Sr2Cu2SiGe (space group Pmm2) by PET-OMat-S (machine-learned potential) => bulk modulus B0 50 GPa
PtS (space group P42/mmc) by DFT (PBEsol) => GH 33.74 GPa, isotropic Young's modulus in the Voigt–Reuss–Hill (VRH) scheme 94.12 GPa, elastic stiffness constant C11 211.1 GPa, elastic stiffness constant C12 66.08 GPa, elastic stiffness constant C13 139.6 GPa
PtNi3Cu2Al4 (space group P3m1), -0.5% biaxial strain in the (10-10) plane by SCAN => DOS near EF (about ±0.2 eV) 0.494 states/eV per atom
ZnSiO3 (zinc metasilicate) (space group R32), -1% biaxial strain in the (0001) plane by DFT (PBE) => CBM effective mass 0.31 mₑ
CdSnSeTe (space group P3m1) by DFT (PBE) => DOS near EF (about ±0.2 eV) 0.059 states/eV per atom
ordered AlP0.5As0.5 (space group P3m1), +0.5% uniaxial strain along [11-20] by DFT-LDA => mean atomic volume 21.2 Å3/atom
La2MnAlO6 (space group P4/mmm) by DFT (PBEsol) => density 6.849 g cm⁻³, average nearest-neighbor distance 2.050 Å, unit-cell edge length a 3.818 Å, lattice parameter c 7.579 Å, ⟨dNN⟩ (Mn site, 6-fold coordination) 1.916 Å
CuRh2N2Cl2 (space group R3m), +2.25% biaxial strain in the (11-20) plane by DFT (PBEsol) (remark: doubtful) => longest Cl–X distance (X = first-shell neighbor) 2.637 Å
tetragonal PbTiO3 (space group P4mm), +3% uniaxial strain along [001] by DFT (PBEsol) (remark: doubtful) => CBM effective mass 0.89 mₑ
CoWP (space group Pnma), +1.2% biaxial strain in the (001) plane by DFT (PBEsol) => calculated energy gap 0.00 eV
Pb7SSe3Te3 (space group Cm), +1.5% shear strain between [100] and [010] by r2SCAN meta-GGA (remark: doubtful: the cells may differ in a second way, such as a distortion that only some of them made, so their differences needn't come from the stated change) => calculated energy gap 0.81 eV
Ru5Si3 (space group Pbam) by PET-OMat-S (machine-learned potential) => mean atomic volume 13.1 Å3/atom